Crystal & Space group & Functional & Result \\
\hline
orthorhombic CsRuTeO6 & No. 74 & DFT-r2SCAN & electrons per atom (filled shells, Te 5p) 1.2; band centre from the valence band top (filled shells, Te 5p) -6.41 eV; electrons per atom (filled shells, O 2p) 4.9; band centre from the valence band top (filled shells, O 2p) -3.26 eV \\
tetragonal ScPt2 & No. 141 & DFT-r2SCAN & volume 16.3 Å³/atom \\
trigonal Ba3LaFe2O9 & No. 164 & r2SCAN+U & elastic constant (C11) 210 GPa; elastic constant (C12) 81.6 GPa; elastic constant (C13) 74.4 GPa; elastic constant (C33) 170 GPa; elastic constant (C44) 64.4 GPa; elastic constant (C14) 9.6 GPa \\
triclinic NpSe4Cl6 & No. 2 & DFT-HSE06 & calculated least direct gap 1.93 eV \\
KAgCO3 & Ibca & DFT-HSE06 & calculated band gap 3.79 eV \\
Rb2PdF5 & P4/mmm & r2SCAN shifted to the HSE06 gap & refractive index at 589 nm (across c) 1.56; refractive index at 589 nm (along c) 2.71 \\
YMgGaGe2 & P3m1 & DFT-r2SCAN & electrons per atom (filled shells, Y 4d) 2.0; band centre from the Fermi level (filled shells, Y 4d) -2.97 eV; electrons per atom (filled shells, Ga 4s) 1.1; band centre from the Fermi level (filled shells, Ga 4s) -7.35 eV; electrons per atom (filled shells, Ga 4p) 2.1; band centre from the Fermi level (filled shells, Ga 4p) -4.42 eV \\
BaNi4As2 & Cmmm & DFT-r2SCAN & quadrupole coupling size (As) 1.15 MHz; highest NQR line (As) 0.631 MHz \\
cubic Na6CaCl8 & No. 225 & DFT-r2SCAN & nearest neighbours (Ca–Cl) 2.72 Å; nearest neighbours (Na–Cl) 2.82 Å \\
monoclinic Li2Pb3Br8 & No. 12 & r2SCAN+rVV10 & volume 32.3 Å³/atom \\
cubic HfZrRhPd & No. 216 & DFT-r2SCAN & states at Fermi level with spin-orbit coupling 0.83 per eV per atom \\
monoclinic Ni3In4 & No. 12 & DFT-r2SCAN & mean Bader basin volume (Ni) 14.5 Å³; mean Bader basin volume (In) 20.4 Å³ \\
monoclinic C10H18N2O3 & No. 4 & DFT-HSE06 & calculated band gap 6.45 eV \\
orthorhombic TaNbVMo & No. 44 & DFT-r2SCAN & reflectance (450 nm) 56 %; reflectance (550 nm) 57 %; reflectance (633 nm) 58 %; reflectance (650 nm) 59 % \\
tetragonal VFePd4 & No. 123 & DFT-r2SCAN & log moment slope with log volume 0.73; hydrostatic bulk modulus 172 GPa \\
orthorhombic TiCoAl & No. 62 & DFT-r2SCAN & electrons per atom (filled shells, Ti 3d) 2.9; band centre from the Fermi level (filled shells, Ti 3d) -2.06 eV; electrons per atom (filled shells, Co 3d) 8.0; band centre from the Fermi level (filled shells, Co 3d) -1.99 eV; electrons per atom (filled shells, Al 3p) 2.5; band centre from the Fermi level (filled shells, Al 3p) -3.35 eV \\